CuAlGe (space group F-43m), (110) surface, 8.1 Å slab by PBEsol → density of states within about 0.2 eV of the Fermi level 0.285 states/eV per atom
Ir2Co (space group C2/m), (100) surface, 18.6 Å film by BLYP (remark: doubtful: it includes the strain energy of another functional's geometry) → surface energy 2.2 J/m2
Sr2MgSn (space group Fm-3m), (110) surface, 11.3 Å slab by HSE06 (remark: doubtful) → work function 2.8 eV
CuCdHgAlS4 (space group I-4) by HSE06 → elastic constant C44 35.77 GPa, energy of mixing from CuHg2AlS4 and CuCd2AlS4 in the I-4 structure -0.395 meV/atom, Poisson's ratio (Hill average) 0.300, longitudinal speed of sound in a polycrystal 4.133 km/s, transverse speed of sound in a polycrystal 2.208 km/s, elastic Debye temperature 262.8 K
Ni3Si4 (space group P-1), neutral nickel vacancy (10-fold site), 35-atom cell, Ni-rich growth conditions by LDA (remark: doubtful: it includes the strain energy of another functional's geometry) → formation energy 2.0 eV
Mg2ZnHg7S6Se4 (space group C2) by revPBE0 (remark: doubtful: it includes the strain energy of another functional's geometry) → energy of mixing from MgZn4S3Se2 and MgHg4S3Se2 in the I-4m2 structure 1.049 meV/atom
Ba4Mg3Ag (space group P4/mmm), (110) surface, 14.8 Å film by LDA (remark: doubtful: it includes the strain energy of another functional's geometry) → surface energy 0.6 J/m2
CrSbSe3 (space group Pnma), Zn substituting for Cr, 1 in 8 by r2SCAN → lattice constant a 9.358 Å, lattice constant b 3.845 Å, lattice constant c 13.52 Å, mean distance from the doped site to its 6 nearest neighbours 2.671 Å, change in volume per atom 0.334 %
Mg14MnGa (space group P-6m2), neutral magnesium vacancy (next to 10 Mg and 2 Mn), 48-atom simulation cell by PBEsol (remark: doubtful) → net spin moment of the cell 10.93 μB
CrGe2F6 (space group P-1) by r2SCAN+rVV10 → volume 16 Å³/atom
Rh4CoGa5 (space group P4/mmm), (110) surface, 6.3 Å film by r2SCAN (remark: doubtful) → work function 4.8 eV
Ag2TlAsS4 (space group I222), (001) surface, 12.1 Å slab by HSE06 → electron affinity 3.8 eV